| formula | symmetry | system | functional | remark | result |
|---|---|---|---|---|---|
| Ge(100)-(2×1), with one Br on each dimer atom | - | etch step (*Ge)2(*GeBr)GeBr + HF(g) → (*Ge)2(*GeBr)GeF + HBr(g) (HF replacing Br), 1.28 nm² cell | RPBE//r2SCAN+rVV10 | r2SCAN+rVV10 missed its lab check on barriers | E(TS) − E(adsorbed reactants) 0.91 eV; saddle-point energy relative to the separated-reactant asymptote 1.20 eV; reverse activation barrier with respect to the adsorbed final state 0.99 eV; effective activation energy Ea,eff (largest rise from any state to any subsequent state, desorption included) 1.20 eV |
| Pt(111)-(2×2) with 0.25 ML of O in fcc sites | - | C atom (in C9H15Pt; bonded to H, 2 C and Pt; one of 3 alike) of the adsorbed product of the step Pt(MeCp)Me3 → C9H15Pt* + H* (Pt(MeCp)Me3 dissociates at a C-H bond of the ring's methyl), 0.94 nm⁻² coverage | r2SCAN ΔSCF on r2SCAN+rVV10 geometries | its lab check passed, but had no case like this; the program warned about the relaxation's electronic state; the product may have lower forms | C 1s core-level binding energy (CLBE, Fermi-level reference, aligned to one measured peak) 284.27 eV |
| SiO2/Si0.75Ge0.25(110) interface with the Si0.75Ge0.25 strained to Si | - | Si dangling bond (backed by three Si, a centre of the Pb family) near the interface, 0.7 Å into the Si0.75Ge0.25 from interface 2, total charge 0, reaction: Si-H + H2O → Si-OH + H2 | DFT (r2SCAN) | one path at one site in one model; the bonds that change differ from those named; the reactants have a lower arrangement; the products have a lower arrangement; only H's modes are counted, with one too many at the saddle; not checked against measurements | forward-barrier shift from zero-point motion with hydrogen -0.069 eV; zero-point energy contribution to the forward reaction barrier for deuterium -0.049 eV; ZPE correction to the reverse activation energy (H) 0.009 eV; zero-point energy correction to the reverse barrier for deuterium 0.007 eV; zero-point energy correction to the reaction energy, with hydrogen -0.078 eV; ZPE correction to the reaction energy (D) -0.055 eV |
| In-Ga-Zn oxide (amorphous, 1:3:6 metal atomic ratio) | - | O atom (bonded to 2 Ga and 1 Zn; 2.90 Å from the defect) at an O vacancy holding one H (charge +1; as H on metal; the missing O was bonded to 2 Ga and 1 Zn; nearest metals Ga at 1.8 Å, Ga at 1.8 Å, Zn at 2.6 Å, Zn at 3.2 Å and Ga at 3.4 Å) | LAK on r2SCAN geometries | such values missed their lab check; a learned potential made the glass | electric quadrupole coupling constant C_Q of the O-17 nucleus 4.68 MHz |
| gaseous TaCl3(NMe2) | - | name: trichloro(dimethylamido)tantalum | G0W0@ωB97X-D3(BJ)//ωB97X-D3(BJ) | not checked against measurements | binding energy of the occupied level numbered 1 from the HOMO, degenerate sets counted once 6.8 eV; binding energy of the occupied level numbered 2 from the HOMO, degenerate sets counted once 9.7 eV; binding energy of the occupied level numbered 3 from the HOMO, degenerate sets counted once 11.5 eV; binding energy of the occupied level numbered 4 from the HOMO, degenerate sets counted once 11.8 eV; binding energy of the occupied level numbered 5 from the HOMO, degenerate sets counted once 12.0 eV; binding energy of the occupied level numbered 6 from the HOMO, degenerate sets counted once 12.0 eV |
| the reaction cyclo[C(CH2CH3)(SiI)CHCHCHCH]* → (EtCp)* + SiI* on Ni/Si-terminated NiSi(010) (axes b < a < c) | - | - | RPBE//rev-vdW-DF2 | not checked against measurements | reaction energy at infinite separation of the adsorbed species -0.65 eV |
| 2H-MoS2:Br (P63/mmc, [Br] = 5.8×10²⁰ cm⁻³, 1.56% of S sites) | - | layered bulk, q = 0 dopants in a periodic supercell, cell fixed at the host r2SCAN+rVV10 lattice, dopant site m, spin-orbit coupling not included | LAK on r2SCAN+rVV10 geometries | not checked against measurements; another form is close in energy, and other methods may prefer it | Ec(K) − E_CBM in the undoped host 0.038 eV; doping-induced change in the K conduction-valley energy relative to the CBM 0.031 eV |
| monoclinic ZrO2 | P21/c | Cl on O's site, charge +1, at a 3-fold site of O, C1 symmetry, atom: the defect's Cl, with 3 Zr and 9 O as neighbours | DFT (r2SCAN) | - | largest eigenvalue of the on-site force-constant matrix (all other atoms held fixed) 24.5 eV/Å²; intermediate principal value of the onsite force-constant tensor Φii (all other atoms clamped) 9.83 eV/Å²; minimum principal value of the onsite force-constant tensor Φii (all other atoms clamped) 4.75 eV/Å² |
| 2H-MoSe2:F (P63/mmc, [F] = 3.2×10²⁰ cm⁻³, 1% of Se sites) | - | layered bulk, q = 0 dopants in a periodic supercell, cell fixed at the host r2SCAN+rVV10 lattice, dopant site m, spin-orbit coupling not included | LAK on r2SCAN+rVV10 geometries | not checked against measurements; another form is close in energy, and other methods may prefer it; other states lie between the host-like edges | computed lowest unoccupied minus highest occupied band energy in the doped supercell over the k-point set 0.796 eV |
| hydroxylated monoclinic HfO2(001), with 7.6 bridging OH per nm² | - | band of the antisymmetric Hf-O stretch of O bonded to three Hf (mixed with the antisymmetric Hf-O stretch of O bonded to two Hf; the highest in wavenumber of 3 such; one mode per cell) at the reacting site after the step O-H* + (O)2HfCl2* → (O)3HfCl* + HCl (earlier: HfCl4 binds at O-H and loses Cl as HCl, then the grafted group loses Cl as HCl to another O-H; one surface proton had also moved), 1.1 nm² cell | rev-vdW-DF2 | such values missed their lab check in r2SCAN+rVV10; the product may have lower forms | harmonic frequency ω 711 cm-1 |
| aqueous conversion of [V(C3H2O4)(H2O)4]⁺ (octahedral, triplet, ligand bound by 2 carboxyl O) to [V(C3H3O4)(OH)(H2O)3]⁺ (octahedral, triplet, ligand bound by 2 carboxyl O, protonated at carboxyl O) | - | balanced by liquid water; ligand, in any protonation state: malonate | ωB97M-V/SMD//B3LYP-D4 with no outer waters | not checked against measurements | standard Gibbs energy change (ΔG°, 25 °C) 17.1 kJ/mol |
| monolayer SiGeSe2 in the SnS structure, Si and Se on top, Ge and Se at the bottom | - | energy-minimized from a polar starting model | HSE06 on r2SCAN+rVV10 geometries | not checked against measurements; another form is lower than the polar one | VBM vs. top-side vacuum level at fractional position 0.76 along Γ–X, counted from Γ -5.614 eV; vacuum-aligned CBM at fractional position 0.77 along Γ→Y (top-side vacuum reference) -3.716 eV |
| fluorinated Ia-3 In2O3(111) carrying 10.1 F per square nanometre | - | etch step *InF4 + HCl(g) → *InF4-Cl + H (on 1 F) (HCl splitting its H-Cl bond), in-plane cell area of 1.78 nm² | rev-vdW-DF2//r2SCAN+rVV10 | not checked against measurements; the surface has many forms, and lower ones may exist | initial-state adsorption energy Ead (negative for binding) -0.37 eV |
| the aqueous cleavage of the Si-O bond of Si(OSiH3)F2-OSiH3 (a cluster model of SiO2) by HF2⁻ | - | 4 further explicit waters, etchant at 1 mol/L, associative path | r2SCAN-D4/SMD//B3LYP-D4 | this method missed its lab check | relative free energy of the product complex (PC) at 25 °C, with the sum of the isolated reactants set to zero -9.4 kJ/mol |
| gas-phase dissociative ionization e⁻ + MgCl(NMe2) → MgCl + NMe2⁺ (rearranged) + 2 e⁻ | - | - | PBE0-D3(BJ)//ωB97X-D3(BJ) | not checked against measurements | thermochemical threshold Eth(0 K) 8.51 eV |
| amorphous gallium zinc oxide with an atomic Ga:Zn ratio of 1:5 | - | Zn atom (bonded to 4 O; 2.71 Å from the defect) (the lower in coupling of 2 such) at an O vacancy (charge +2; the missing O was bonded to 1 Ga and 2 Zn; nearest metals Ga at 2.4 Å, Zn at 2.7 Å, Zn at 2.7 Å, Zn at 2.7 Å and Zn at 2.8 Å) | HSE06 on r2SCAN geometries | such values missed their lab check; a learned potential made the glass; the sign means little, as η is near 1 | zinc-67 quadrupolar coupling C_Q 21.6 MHz |